Calculated properties

MACE-MPA-0 (machine-learned potential) run on CoPt2Ni3 (Cm) finished: shear modulus (Hill average) = 91.77 GPa, Young's modulus (Hill average) = 241.3 GPa
DFT-PBEsol run on ReO3-type WO3, under uniaxial strain of -1.5% in the [001] direction finished: lowest optical phonon at the zone centre (negative if imaginary) = -280.6 cm⁻¹
LAK run on tetragonal SrPbH4 (P4/nmm, No. 129) (remark: doubtful: it includes the strain energy of another functional's geometry) finished: formation energy = -0.19 eV/atom
DFT-PBEsol run on hexagonal Ru5Pt3 (P-6m2, No. 187), biaxially strained by +0.8% in the (0001) plane finished: volume = 14.1 Å³/atom